Computed values

- P-for-W substitution at the (112)[1-10] symmetric tilt grain boundary in WSi$_2$ with the C11b structure, most stable solute configuration, Γ = 1/0.82 atoms/nm²: DFT (r2SCAN) smallest P-Si spacing around the P solute 2.41 Å, smallest P-W spacing around the P solute 2.50 Å, Voronoi volume of the P solute 15.9 Å3
- cubic strontium titanium oxide, Al at the Ti position: r²SCAN with HSE06 band edges (remark: a further charge may be stable; this method missed its lab check) only stable charge state q -1 e
- 3C-carborundum [F-43m, No. 216], vacant Si site, 3C polytype, charge -1, spin 3/2, about Td symmetry, nucleus: Si with 4 C at 1.88 to 1.89 Å, 4.65 Å from the atom with the most spin, mean of 12 alike: hybrid DFT (HSE06) (remark: the isotropic part lacks core polarization) isotropic ²⁹Si hyperfine parameter A$_{iso}$ -1.14 MHz, anisotropic ²⁹Si hyperfine constant b (A∥ = a + 2b) -0.30 MHz
- the gas-phase dissociative ionization e⁻ + CoClBr → CoCl + Br⁺ + 2 e⁻: r²SCAN-D4//ωB97X-D3(BJ) (remark: not checked against measurements) thermochemical threshold E$_{th}$(0 K) 15.61 eV
- bare monoclinic-phase HfO$_2$ (-111) substrate, Hf atom (bonded to 4 N, and to 2 O of the surface) of intact adsorbed Hf(NEtMe)4, 0.76 nm⁻² coverage: r²SCAN ΔSCF on r²SCAN+rVV10 geometries (remark: not checked against measurements; less sure for a transition metal in a compound) chemical shift of the Hf 4f7/2 binding energy relative to hafnium bonded to 4 nitrogen atoms in gaseous tetrakis(ethylmethylamido)hafnium 0.52 eV, initial-state part of the Hf 4f7/2 shift (relative to Hf bonded to 4 N in gaseous Hf(NEtMe)4) 1.41 eV, final-state (screening) part of the Hf 4f7/2 shift (relative to Hf bonded to 4 N in gaseous Hf(NEtMe)4) -0.89 eV
- gaseous Ru(allyl)(CO)2, name: (allyl)dicarbonylruthenium: ωB97X-D3(BJ) q$_{Hirshfeld}$(Ru) 0.28 e, total Hirshfeld charge of the allyl fragment -0.11 e, Hirshfeld charge on each CO ligand -0.09 e, Hirshfeld spin population on the Ru atom 0.98, Hirshfeld spin population on the allyl ligand 0.02, spin population per CO ligand (Hirshfeld) 0.00
- gaseous RuOCl, name: chlorooxoruthenium: r²SCAN-D4//ωB97X-D3(BJ) (remark: not checked against measurements; a ground state's spin is unsure) IP_ad 9.34 eV, vertical EA 1.93 eV, adiabatic EA 2.34 eV
- amorphous In-Ga oxide (In:Ga = 3:1), O atom (neighbours Ga at 1.88 Å (which has 4 O), Ga at 1.91 Å (4 O), In at 2.19 Å (5 O), In at 2.55 Å (6 O); 2.25 Å from the defect) at an O vacancy (charge +2; the missing O was bonded to 4 In and 1 Ga; nearest metals Ga at 2.2 Å, In at 2.2 Å, In at 2.4 Å, In at 2.5 Å and In at 2.6 Å): HSE06 on r²SCAN geometries (remark: such values missed their lab check; a learned potential made the glass; includes a lasting rearrangement of the glass) C_Q (e²qQ/h) of ¹⁷O -2.48 MHz, asymmetry parameter of the nuclear quadrupole interaction 0.77
- dizirconium silicide [I4/mcm, No. 140], vacant Zr site: PBEsol + dilute-defect thermodynamics (remark: not checked against measurements; it's magnetic in only some functionals) low-temperature effective formation energy at exact stoichiometry 3.87 eV
- solid C12H26Br2GeN2 (SMILES CC1C(C)[N](C(C)(C)C)[Ge]([Br])([Br])[N]1C(C)(C)C), P21/c molecular crystal, 4 f.u. per primitive unit cell, hypothetical packing using the Si analogue as template, disorder reduced to one ordered configuration: r²SCAN-D4//rev-vdW-DF2 (remark: the same calculation in rev-vdW-DF2 missed its lab check on differences between like compounds) electronic sublimation energy (no vibrational corrections) 86.9 kJ/mol, molar enthalpy of sublimation at T = 298 K, taken as the electronic sublimation energy minus 2RT 81.9 kJ/mol, ΔE$_{disp}$ (D4 part of the static sublimation energy) 60.9 kJ/mol
- gas-phase ligand exchange TiCpCl3 + AlH3 → TiHCpCl2 + AlH2Cl: ωB97M-V//ωB97X-D3(BJ) (remark: not checked against measurements) enthalpy of the singlet transition state for step 2 of 2 relative to the separated reactants at 298 K -75.3 kJ/mol
- InGaZnO4 [P2/m], Sn on In's site next to a vacancy of Ga, Ga and Zn ordered in rows, charge -1, spin 1/2, on the In site with 6 O at a mean 2.19 Å, about C1 symmetry, nucleus: Sn with 6 O at 2.01 to 2.14 Å, part of the defect, 4.86 Å from the atom with the most spin: hybrid DFT (HSE06) spin density integrated over the atom's Voronoi cell 0.000 electrons
- a-Si$_2$N$_2$O with 1.7 NH$_2$, 3.4 OH and 3.4 NH surface sites per nm², band of the N-H stretch of NH bonded to two Si (2 modes per cell), computational cell 1.2 nm² in area: r²SCAN+rVV10 (remark: such values missed their lab check in r2SCAN+rVV10; one small patch, and a learned potential made the glass) intensity-weighted mean harmonic frequency 3515 cm-1, ν$_{anh}$ (Morse estimate) 3358 cm-1, harmonic frequency of the deuterated isotopologue (D replacing H) 2568 cm-1
- antipolar o-HfO$_2$ (Pbca) with uncompensated V_O on 3.12% of O sites, epitaxially matched to polar-phase (001) at 0% in-plane biaxial strain, oriented to minimize its own energy, Hf$_{32}$O$_{62}$ cell: HSE06 on r²SCAN+rVV10 geometries (remark: not checked against measurements) top of the occupied states relative to that of the polar orthorhombic Pca2_1 film, anion-aligned -0.02 eV, ΔE$_{CBM}$ vs polar Pca21 film (anion alignment) 0.06 eV
- Hf substituting for one Mo atom at a depth of 2.1 Å in Mo(110): r²SCAN+rVV10 on rescaled rev-vdW-DF2 geometries (remark: the same calculation in rev-vdW-DF2 missed its lab check on pure metals) substitution energy of Hf for Mo relative to bulk Hf and bulk Mo -0.44 eV, segregation energy relative to the equivalent site 4.4 Å below the surface (negative if this site is favored) 0.08 eV
- Mg_Zn + V_O complex at the (21-30)-plane 180° domain wall in wurtzite ZnO, an IDB* broken by a kink at every 2.5 cells, which steps forward by shifting these kinks along, carrying one defect of charge 0 on every 89 Å² of wall, placed at (0.333, 0.667, 0) and (0.333, 0.667, -0.5) in the cell of the non-polar parent: PBEsol on r²SCAN+rVV10 geometries (remark: not checked against measurements) defect–domain-wall binding energy (positive = attractive) 0.094 eV, magnitude of the defect energy difference between the two domains 0.435 eV